{"formula": "ScGa₂AlO₆", "sg": "C2/c, monoclinic", "xc": "r²SCAN", "length of lattice vector a [angstrom]": 9.403, "cell length b [angstrom]": 8.901, "lattice parameter c [angstrom]": 5.216, "theoretical density [g cm⁻³]": 4.726, "average nearest-neighbor distance [angstrom]": 1.867, "β angle of the conventional unit cell [deg]": 98.29}
{"formula": "V₂Rh₃", "sg": "Immm, orthorhombic", "xc": "HSE", "remark": "doubtful: it includes the strain energy of another functional's geometry", "E_f [eV atom⁻¹]": -0.46}
{"formula": "La3YSi4", "sg": "Amm2", "xc": "GGA-PBEsol", "E_f [eV atom⁻¹]": -0.81}
{"formula": "plattnerite (PbO₂)", "case": "silicon atom occupying a lead lattice site, 1 in 8", "experiment": "undoped PbO2 (β, P42/mnm): optical gap 1.7 eV", "xc": "HSE", "computed largest gap near EF [eV]": 0.529, "computed highest occupied to lowest unoccupied eigenvalue gap [eV]": 0.529}
{"formula": "Rb₂LiCrBr₆(101̄0)", "sg": "P3̄m1, trigonal", "case": "6.3 Å film", "xc": "PBEsol+SOC", "net magnetization [μB per atom]": 0.30}
{"formula": "Ga6P3AsSb2", "sg": "P3m1", "case": "Sn substituting for Sb (site 2 of 2), 1 in 6", "xc": "r²SCAN", "length of lattice vector a [angstrom]": 4.023, "lattice parameter c [angstrom]": 20.00, "avg. dopant–NN distance (4 neighbors) [angstrom]": 2.561, "volumetric strain based on volume per atom [%]": -0.309}
{"formula": "zinc-blende MgS", "xc": "PET-OMat-S (machine-learned potential)", "polycrystalline longitudinal elastic wave velocity vl [km s⁻¹]": 6.338, "shear sound speed (polycrystalline) [km s⁻¹]": 3.107, "ΘD (elastic) [K]": 364.8}
{"formula": "rutile IrO₂(100)", "case": "11.2 Å film", "xc": "GGA-PBEsol", "average nearest-neighbor distance [angstrom]": 1.951, "slab thickness d between the centres of the outermost atoms [angstrom]": 10.89, "shortest interatomic distance d_min [angstrom]": 1.939}
{"formula": "Nb₂Mo₂C₃", "sg": "C2/m, monoclinic", "case": "titanium atom occupying a niobium lattice site, 1 in 8", "xc": "GGA-PBEsol", "energy of substitution [eV]": -0.84}
{"formula": "HgMoO4", "sg": "C2/c", "case": "neutral Hg vacancy, 24-atom cell", "xc": "r²SCAN", "average outward displacement of the defect's nearest neighbors [angstrom]": 0.121, "maximum host-atom displacement Δr_max [angstrom]": 0.156}
{"formula": "Ir₂RhAl₈(001)", "sg": "Immm, orthorhombic", "case": "11.4 Å film", "xc": "SOGGA", "density of electronic states g(E) within roughly 0.2 eV on either side of the Fermi level [states/eV per atom]": 0.336}
{"formula": "MnRhBi3", "sg": "C2/m", "xc": "GGA-PBEsol", "density of electronic states g(E) within roughly 0.4 eV on either side of the Fermi level [states/eV per atom]": 0.567, "spin polarization P close to the Fermi level [%]": -10.50, "largest local spin magnetic moment μ_spin [μ_B]": 3.944}
{"formula": "ZrPd2In", "sg": "P4/mmm", "case": "(110) surface, 7.2 Å film", "xc": "r²SCAN", "average nearest-neighbor distance [angstrom]": 2.773, "slab thickness d between the centres of the outermost atoms [angstrom]": 4.896, "shortest interatomic distance d_min [angstrom]": 2.691}
{"formula": "ceria (CeO₂)", "case": "hydrogen atom occupying an oxygen lattice site, 1 in 32", "xc": "HSE", "remark": "doubtful: it includes the strain energy of another functional's geometry", "energy of substitution [eV]": 4.01}
{"formula": "LaScRhSi₂", "sg": "I4̄m2, tetragonal", "case": "neutral rhodium-site vacancy, 25-atom cell, from the pure elements", "xc": "SevenNet-0 (machine-learned potential)", "formation energy E_f [eV]": 2.21}
{"formula": "IrAu₂Zn₅(100)", "sg": "I4/mmm, tetragonal", "case": "4.0 Å film", "xc": "r²SCAN+SOC", "remark": "doubtful: it includes the strain energy of another functional's geometry", "surface energy per unit area [J/m²]": 1.03}